Simulation summary

| crystal | symmetry | case | theory | remark | result | measured |
|---|---|---|---|---|---|---|
| tetragonal Ba4PbTe5 | I4/mmm | - | DD-RSH-CAM | - | theoretical electronic band gap 2.07 eV | - |
| rhombohedral Sn3TeSe5 | R3 | - | HSE06+D3(BJ) | - | theoretical electronic band gap 0.95 eV | - |
| wurtzite magnesium selenide | - | - | DFT-r2SCAN | - | theoretical electronic band gap 3.35 eV | MgSe (zincblende, F-43m): band gap = 4.0 eV |
| monoclinic Na2LaBiS4 | P2/m | +1.5% uniaxial strain along [100], other dimensions held | DFT-PBEsol | without LO-TO splitting | maximum zone-center phonon frequency (no LO-TO splitting) 256 cm⁻¹ | - |
| FeSb2 | I4/mcm | - | DFT-PBEsol | - | min. optical phonon freq. at Γ (imag. as negative) 67.84 cm⁻¹ | - |
| cubic Pt2CuAs | Fm-3m | - | DFT-r2SCAN | - | volume 14.7 Å3/atom | - |
| trigonal Hf2ZrVN4 | P3m1 | - | DFT-PBEsol | - | C33 555.5 GPa; C44 105.1 GPa; polycrystalline Poisson's ratio ν (Hill average) 0.280; longitudinal wave velocity of the polycrystalline aggregate 6.621 km/s; transverse sound velocity v_t of the polycrystalline aggregate 3.658 km/s; elastic Debye temperature θ_D 549.5 K | - |
| cubic Lu3InS | Pm-3m | - | DFT-PBEsol | - | polarization-averaged intraband plasma energy 3.358 eV; ⟨ρλ⟩ (orientational average) 22.18 10⁻¹⁶ Ω m²; polycrystalline Poisson's ratio ν (Hill average) 0.266; longitudinal wave velocity of the polycrystalline aggregate 3.847 km/s; transverse sound velocity v_t of the polycrystalline aggregate 2.171 km/s; elastic Debye temperature θ_D 248.7 K | - |
| cubic Sc4P3Se | Pm-3m | - | r2SCAN+SOC | - | density of states within about 0.2 eV of the Fermi energy 0.202 states/eV per atom | - |
| tetragonal LaYNb2O8 | I-4 | - | DFT-PBEsol | without LO-TO splitting | maximum zone-center phonon frequency (no LO-TO splitting) 790 cm⁻¹ | - |
| MoCo2NiAl2 | I4mm | - | EAM (force field) | - | bulk modulus K 107 GPa | - |
| hexagonal chromium dinitride (CrN2) | P-6m2 | - | DFT-r2SCAN | - | lattice parameter a 2.707 Å; unit-cell parameter c 3.678 Å; density 5.693 g cm⁻³; mean distance to the closest neighbouring atom 1.548 Å | - |